DFT results

1. Si(100)-(2×1):Cl with one Cl per dimer atom, etch step (*Si)2SiCl2 + H2O(g) → (*Si)SiCl2(OH) + *SiH (H2O breaking the Si-Si back bond; once the site has reacted with 1 Cl2), 1.18 nm² cell: transition-state theory on RPBE//r²SCAN+rVV10 (remark: r2SCAN+rVV10 missed its lab check on barriers; includes the strain of a crowded layer) log10 reaction rate (s⁻¹ per free site, from gas, 1 Torr, 25 °C) -11.8, log10 reaction rate (s⁻¹ per free site, from gas, 1 Torr, 250 °C) -6.2, log10 reaction rate (s⁻¹ per free site, from gas, 1 Torr, 600 °C) -3.1
2. low-cristobalite SiO2(101) with 4.9 single silanol groups per square nanometre, reaction O-Ta(NMe2)4* + H → O-Ta(NMe2)3(NMeCH2)* + H2 (hydrogen abstraction by a radical; following O-H* + Ta(NMe2)5 → O-Ta(NMe2)4* + HNMe2; the grafted Ta is bonded to one O of the surface), 1.63 nm² cell: transition-state theory on ωB97M-V//r²SCAN+rVV10 (remark: not checked against measurements) base-10 logarithm of the per-site rate (s⁻¹, per free site) of barrier crossing from the gas at 1 Torr and 100 °C 2.8, base-10 logarithm of the per-site rate (s⁻¹, per free site) of barrier crossing from the gas at 1 Torr and 200 °C 3.3, base-10 logarithm of the per-site rate (s⁻¹, per free site) of barrier crossing from the gas at 1 Torr and 300 °C 3.7, base-10 logarithm of the per-site rate (s⁻¹, per free site) of barrier crossing from the gas at 1 Torr and 400 °C 3.9
3. alpha-AlF3 (01-12) slab with one surplus AlF3 formula unit on the surface, ligand transfer F* + BCl3 → Cl* + BFCl2, which hands Cl to the added Al atom (originally bonded to 5 F; already with 2 Cl in place of as many F), 1.92 nm² cell: transition-state theory on RPBE//r²SCAN+rVV10 (remark: r2SCAN+rVV10 missed its lab check on barriers; a higher saddle may lie on the way; the barrier may be largely the molecule's release from another site) log10 of the rate per empty site in s⁻¹ for gas-phase reactant at 1 Torr crossing the barrier at 150 °C -15.0, log10 of the rate per empty site in s⁻¹ for gas-phase reactant at 1 Torr crossing the barrier at 250 °C -11.9, log10 of the rate per empty site in s⁻¹ for gas-phase reactant at 1 Torr crossing the barrier at 350 °C -9.8
4. otherwise H-terminated 4H-SiC(000-1), reaction SiH2(g) + CH3* → CH2(SiH3)* (insertion in a surface bond) at a surface C atom, a neighbouring C bears H, 0.98 nm² cell: transition-state theory on ωB97M-V//r²SCAN+rVV10 (remark: not checked against measurements; a structure isn't fully relaxed) base-10 logarithm of the per-site rate (s⁻¹, per free site) of barrier crossing from the gas at 1 Torr and 1100 °C -0.1, base-10 logarithm of the per-site rate (s⁻¹, per free site) of barrier crossing from the gas at 1 Torr and 1350 °C 0.4, base-10 logarithm of the per-site rate (s⁻¹, per free site) of barrier crossing from the gas at 1 Torr and 1600 °C 0.8
5. otherwise H-covered Si(001) with a (2×1) reconstruction, reaction SiH3CH3(g) → SiH2CH3* + H* (dissociative adsorption) at the two atoms of one dimer (bare Ge and bare Ge), 2.36 nm² cell: transition-state theory on HSE06-D3(BJ)//r²SCAN+rVV10 (remark: r2SCAN+rVV10 missed its lab check on barriers) base-10 logarithm of the per-site rate (s⁻¹, per free site) of barrier crossing from the gas at 1 Torr and 400 °C 1.6, base-10 logarithm of the per-site rate (s⁻¹, per free site) of barrier crossing from the gas at 1 Torr and 600 °C 1.7, base-10 logarithm of the per-site rate (s⁻¹, per free site) of barrier crossing from the gas at 1 Torr and 800 °C 1.8, base-10 logarithm of the per-site rate (s⁻¹, per free site) of barrier crossing from the gas at 1 Torr and 1000 °C 1.9, log10 of the rate constant in s⁻¹ from the adsorbed state at 400 °C 8.1, log10 of the rate constant in s⁻¹ from the adsorbed state at 600 °C 9.0
6. NH2/NH-terminated β-Si3N4(0001) (6.0 NH2/nm², 6.0 NH/nm²), etch step (*N)2(*NH)SnF + HF(g) → (*N)2SnF2···*NH2 (HF adding across the Sn-N back bond (to *NH); Sn in place of the reacting Si atom), 1.50 nm² cell: transition-state theory on rev-vdW-DF2//r²SCAN+rVV10 (remark: r2SCAN+rVV10 missed its lab check on barriers; the saddle may be that of another motion) log10 reaction rate (s⁻¹ per free site, from gas, 1 Torr, 250 °C) 2.1, log10 reaction rate (s⁻¹ per free site, from gas, 1 Torr, 600 °C) 2.1, log10 of the rate constant in s⁻¹ for reaction from the adsorbed state at 25 °C -0.2, log10 of the rate constant in s⁻¹ for reaction from the adsorbed state at 250 °C 5.1, log10 of the rate constant in s⁻¹ for reaction from the adsorbed state at 600 °C 7.9
7. clean GaAs(001)-β2(2×4), reaction PH3(g) → PH2* + H* (dissociative adsorption) at the two atoms of one dimer (bare As and bare As), the dimer is a top one, 2.55 nm² cell: transition-state theory on HSE06-D3(BJ)//r²SCAN+rVV10 (remark: r2SCAN+rVV10 missed its lab check on barriers) base-10 logarithm of the per-site rate (s⁻¹, per free site) of barrier crossing from the gas at 1 Torr and 400 °C -3.4, base-10 logarithm of the per-site rate (s⁻¹, per free site) of barrier crossing from the gas at 1 Torr and 550 °C -2.3, base-10 logarithm of the per-site rate (s⁻¹, per free site) of barrier crossing from the gas at 1 Torr and 700 °C -1.5, log10 of the rate constant in s⁻¹ from the adsorbed state at 400 °C 0.4, log10 of the rate constant in s⁻¹ from the adsorbed state at 550 °C 2.6, log10 of the rate constant in s⁻¹ from the adsorbed state at 700 °C 4.1
8. clean α-MoO3(010) surface, ligand transfer O* + TiF4 → O-TiF3* + F*, which hands F to a top Mo atom (originally bonded to 6 O), 1.29 nm² cell: transition-state theory on HSE06-D3(BJ)//r²SCAN+rVV10 (remark: not checked against measurements; a lower path may exist; the slab may be too thin) log10 of the rate per empty site in s⁻¹ for gas-phase reactant at 1 Torr crossing the barrier at 150 °C -7.2, log10 of the rate per empty site in s⁻¹ for gas-phase reactant at 1 Torr crossing the barrier at 250 °C -5.6, log10 of the rate per empty site in s⁻¹ for gas-phase reactant at 1 Torr crossing the barrier at 350 °C -4.5, log10 of the rate constant (s⁻¹) from the adsorbed state at 150 °C -0.2, log10 of the rate constant (s⁻¹) from the adsorbed state at 250 °C 2.2, log10 of the rate constant (s⁻¹) from the adsorbed state at 350 °C 3.8
9. amorphous HfO2 surface with an F coverage of 6.7 nm⁻², ligand transfer F* + SiHCl(CH3)2 → H* + SiFCl(CH3)2, which hands H to a top Hf atom (originally bonded to 5 F and 1 O), 1.19 nm² cell: transition-state theory on HSE06-D3(BJ)//r²SCAN+rVV10 (remark: r2SCAN+rVV10 missed its lab check on barriers; a higher saddle may lie on the way; one patch of a glass that a learned potential made; the barrier may be largely the molecule's release from another site; the products lie above the transition state; the surface is metastable, as it has a lower form) log10 of the rate per empty site in s⁻¹ for gas-phase reactant at 1 Torr crossing the barrier at 250 °C -4.6, log10 of the rate per empty site in s⁻¹ for gas-phase reactant at 1 Torr crossing the barrier at 350 °C -3.9, log10 of the rate constant (s⁻¹) from the adsorbed state at 150 °C -6.9, log10 of the rate constant (s⁻¹) from the adsorbed state at 250 °C -3.4, log10 of the rate constant (s⁻¹) from the adsorbed state at 350 °C -1.0
10. (0001) LaF3, ligand transfer F* + SiCl(CH3)3 → Cl* + SiF(CH3)3, which hands Cl to a top La atom (originally bonded to 9 F), 1.33 nm² cell: transition-state theory on ωB97M-V//r²SCAN+rVV10 (remark: r2SCAN+rVV10 missed its lab check on barriers) log10 of the rate per empty site in s⁻¹ for gas-phase reactant at 1 Torr crossing the barrier at 150 °C -2.3, log10 of the rate per empty site in s⁻¹ for gas-phase reactant at 1 Torr crossing the barrier at 250 °C -1.9, log10 of the rate per empty site in s⁻¹ for gas-phase reactant at 1 Torr crossing the barrier at 350 °C -1.7, log10 of the rate constant (s⁻¹) from the adsorbed state at 150 °C 2.6, log10 of the rate constant (s⁻¹) from the adsorbed state at 250 °C 4.2, log10 of the rate constant (s⁻¹) from the adsorbed state at 350 °C 5.3
11. clean Ge(001)-2×1, reaction AsH3(g) → AsH2* + H* (dissociative adsorption) at the two atoms of one dimer (bare Ge and bare Ge), 2.56 nm² cell: transition-state theory on HSE06-D3(BJ)//r²SCAN+rVV10 (remark: r2SCAN+rVV10 missed its lab check on barriers) base-10 logarithm of the per-site rate (s⁻¹, per free site) of barrier crossing from the gas at 1 Torr and 300 °C 3.6, base-10 logarithm of the per-site rate (s⁻¹, per free site) of barrier crossing from the gas at 1 Torr and 400 °C 3.4, base-10 logarithm of the per-site rate (s⁻¹, per free site) of barrier crossing from the gas at 1 Torr and 500 °C 3.3, log10 of the rate constant in s⁻¹ from the adsorbed state at 300 °C 6.0, log10 of the rate constant in s⁻¹ from the adsorbed state at 400 °C 7.0, log10 of the rate constant in s⁻¹ from the adsorbed state at 500 °C 7.7
12. otherwise H-terminated GaN(0001), reaction NH3(g) + C2H5* → NH2* + C2H6(g) (exchange with a surface group; the molecule's H atom bonds to the surface group's C atom, and the rest of the molecule stays on the surface) at a surface Ga atom, H on three top atoms in four, a neighbouring Ga bears H, 1.05 nm² cell: transition-state theory on ωB97M-V//r²SCAN+rVV10 (remark: not checked against measurements) base-10 logarithm of the per-site rate (s⁻¹, per free site) of barrier crossing from the gas at 1 Torr and 700 °C 1.6, base-10 logarithm of the per-site rate (s⁻¹, per free site) of barrier crossing from the gas at 1 Torr and 900 °C 1.8, base-10 logarithm of the per-site rate (s⁻¹, per free site) of barrier crossing from the gas at 1 Torr and 1100 °C 1.9, log10 of the rate constant in s⁻¹ from the adsorbed state at 700 °C 2.6, log10 of the rate constant in s⁻¹ from the adsorbed state at 900 °C 4.3, log10 of the rate constant in s⁻¹ from the adsorbed state at 1100 °C 5.5